* K2PdTe2 in Immm, (1 0 0) surface plane, 8.0 Å film: DFT-HSE06 (remark: doubtful: it includes the strain energy of another functional's geometry) surface energy per unit area 0.57 J/m^2
* InGaPAs in Pmm2: DFT-HSE06 calculated band gap 1.11 eV
* PtSeTe in P3m1, neutral Se vacancy (site 4 of 5), 45-atom cell: HSE06+D3(BJ) average DOS within approximately ±0.4 eV of the Fermi level 0.288 states/eV per atom
* BaCu2In in R-3m, neutral O interstitial, 32-atom cell: DFT-r2SCAN average DOS within approximately ±0.4 eV of the Fermi level 0.466 states/eV per atom